Simulation summary

In1 S2 Sc4 (Cmcm), neutral v_Sc center (10-fold site), 28 atoms per supercell
functional: HSE06
mean density of states in a window of roughly ±0.4 eV centred on EF: 0.505 states/eV per atom

Ge1 La1 Ru2 Si1 (I4mm), neutral v_La center, 25 atoms per supercell
functional: HSE12
mean density of states in a window of roughly ±0.4 eV centred on EF: 0.298 states/eV per atom

Mo6 Se8 Sr1 (R-3), Cl_Se center (3-fold site), 1 in every 16 substituted
functional: r2SCAN
substitution energy E_sub: -0.8 eV

Co1 Cu12 Pt1 (R-3)
functional: PBEsol
remark: not the ground state
ΔHf: 0.0 eV atom⁻¹

Au3 Cu1 La2 (Pmm2), neutral Cu_Au center (next to 3 Au), 24-atom supercell, referenced to the pure elements
functional: optB88-vdW
remark: doubtful: it includes the strain energy of another functional's geometry
E_f: 0.7 eV

Al1 Pt3 (P4/mbm), Na_Pt center (site 3 of 3), 1 in every 24 substituted
functional: r2SCAN
a: 5.471 angstrom
unit-cell edge length c: 7.925 angstrom
volume change per atom: 0.543 %

Ag1 Bi1 Cl6 Cs1 (C2)
functional: r2SCAN
remark: doubtful: the average over energy may be far from the value at the Fermi level itself, and can even change the other way
mean density of states in a window of roughly ±0.2 eV centred on EF: 0.605 states/eV per atom

C2 Co1 La1 (Amm2), (110)-oriented surface, film thickness 11.8 Å
functional: LDA
IP: 3.3 eV

Y2InP (R-3m)
functional: SevenNet-0 (machine-learned potential)
remark: without LO-TO splitting
top zone-centre optical mode: 282 cm^-1

Mg1 N1 Y3 (Pm-3m), neutral Y_i center, 40-atom supercell, referenced to the pure elements
functional: r2SCAN
E_f: 4.5 eV

Ni1 V1 (P4/mmm), (110)-oriented surface, film thickness 8.8 Å
functional: LDA
work function Φ: 4.5 eV

ordered Cd0.6Hg0.4Se0.2Te0.8 (Imm2), (100)-oriented surface, film thickness 4.6 Å
functional: PBEsol+D3(BJ)
remark: doubtful: it includes the strain energy of another functional's geometry
surface energy γ: 0.5 J m⁻²

SrScSb (P4/nmm), neutral Sc-on-Sb antisite, 24-atom cell
functional: optB88-vdW
mean density of states in a window of roughly ±0.4 eV centred on EF: 1.189 states/eV per atom

Sn1 Te4 Zr1 (P2/m)
functional: LDA
average volume per atom: 30 Å^3/atom

ordered HfS0.5Se1.5 (P2_1/m)
functional: rVV10
mh* (harmonic average over directions): 0.356 mₑ
GH: 23.15 GPa
isotropic Young's modulus in the Voigt–Reuss–Hill (VRH) scheme: 57.20 GPa
polycrystalline Poisson's ratio ν (Hill average): 0.235

Ge1 N1 Ti2 (R-3m)
functional: PET-OMat-S (machine-learned potential)
ΔHf: -1.2 eV atom⁻¹